Computed values

Crystal & Symmetry & Theory & Cell volume per atom [Å^3/atom] \\
\hline
YLuSc$_{2}$O$_{6}$ & R3 & DFT-PBEsol & 13 \\
AlAg$_{3}$ & Pm$\bar{3}$m & MACE-MPA-0 (machine-learned potential) & 17 \\
PbSnS$_{2}$ & Amm2 & r2SCAN+rVV10 & 25 \\
Ga2AlInO6 & #146 & DFT-PBE & 10 \\
Sn$_{3}$PbSe$_{2}$S$_{2}$ & P4/mmm & vdW-DF2 & 31 \\
HfReS$_{2}$Te$_{2}$ & Imm2 & SevenNet-l3i5 (machine-learned potential) & 25 \\
MgTiN$_{2}$ & Pnma & MACE-MPA-0+D3(BJ) (machine-learned potential) & 11 \\
CuPt-ordered InGaP$_{2}$ & R3m & PET-OMat-S (machine-learned potential) & 24 \\
Nb4SiTe4 & Pbam & PET-MAD-S 1.6+D3(BJ) (machine-learned potential) & 26 \\
LaTh$_{3}$Zn$_{2}$ & Fmm2 & DFT-PBEsol & 26 \\
InGaSeTe & R3m & PET-OMAD-S+D3(BJ) (machine-learned potential) & 28 \\
SnSiGe$_{2}$ & Pmm2 & AM05 & 25 \\